Calculated properties

PBE force theorem gives CrF2 (I4/mcm) (transition: Néel) a Weiss constant θ from force-theorem J_ij of -748 K, a force-theorem magnon bandwidth of 129 meV and a speed of spin waves within the force-theorem approach of 54.7 km s⁻¹.
PBE force theorem predicts that Fe2VO4 (R3m) (transition: Curie) has a Weiss constant θ from force-theorem J_ij of -1045 K, a force-theorem magnon bandwidth of 280 meV and a spin-wave stiffness constant (magnetic force theorem) of 1523 meV Å². Experimentally, Fe2VO4 (spinel, Fd-3m) has a Curie-Weiss temperature of -550 K (asymptotic, from Néel hyperbola fit).
PBE force theorem gives ZrFeSb (Pnma) (transition: Néel) a Weiss constant θ from force-theorem J_ij of 5.0 K, a force-theorem magnon bandwidth of 184 meV and a speed of spin waves within the force-theorem approach of 45.0 km s⁻¹.
PBE force theorem predicts that B2 FeCo (Pm-3m) (transition: Curie) has a Weiss constant θ from force-theorem J_ij of 1948 K, a force-theorem magnon bandwidth of 1023 meV and a spin-wave stiffness constant (magnetic force theorem) of 512 meV Å².
PBE force theorem predicts that KPdCrF6 (R-3m) (transition: Néel) has a Weiss constant θ from force-theorem J_ij of -156 K, a force-theorem magnon bandwidth of 464 meV and a speed of spin waves within the force-theorem approach of 35.4 km s⁻¹.
PBE force theorem predicts that Ba3Ir2O9 (R-3m) (transition: Néel) has a Weiss constant θ from force-theorem J_ij of -264 K.
PBE force theorem predicts that MnRhGe (Ima2) (transition: Curie) has a Weiss constant θ from force-theorem J_ij of 778 K, a force-theorem magnon bandwidth of 176 meV and a spin-wave stiffness constant (magnetic force theorem) of 172 meV Å². When MnRhGe (C22 type, P-62m) is measured, the Curie-Weiss temperature is 675 K.
PBE force theorem gives MnRhAs (Pnma) (transition: Curie) a Weiss constant θ from force-theorem J_ij of 717 K, a force-theorem magnon bandwidth of 182 meV and a spin-wave stiffness constant (magnetic force theorem) of 279 meV Å².